Calculated properties

MgAl₂O₄(100)/cubic C(100) interface
functional: r2SCAN+rVV10
minimum interfacial distance: 1.40 angstrom

MnSb(10-10)/orthorhombic SrZrO₃(001) interface
functional: r2SCAN+rVV10
minimum interfacial distance: 1.98 angstrom
interface dipole: 1.48 eV

P4/mmm NbIr(110) on R-3m CaGa2As2(10-14)
functional: r2SCAN+rVV10
minimum interfacial distance: 2.46 angstrom
interface dipole: 1.08 eV

Ni₃Ge(100)/TiP₂S₆(110) interface
functional: r2SCAN+rVV10
minimum interfacial distance: 2.10 angstrom
interface dipole: -0.78 eV